Simulation summary

Formula	Symmetry	Case	Theory	Remark	Result
CaF2	Fm-3m	O substituting for F, most stable geometry for each charge state	DD-r2SCAN	not checked against measurements	relaxation volume in charge state 0 2.4 Å³
SiH3(NMe2) adsorbed on Ge(100)-(2×1), with one Cl on each dimer atom	-	coverage 0.78 per nm², reacted: split into SiC2H8NCl (with Cl from the surface, unbound) and H (on Ge), 1 Si-H bond opened	ωB97M-V//r2SCAN+rVV10	not checked against measurements; other products may be lower	reaction energy for chemisorption from the gas, with reaction at the surface (negative = exothermic) -1.01 eV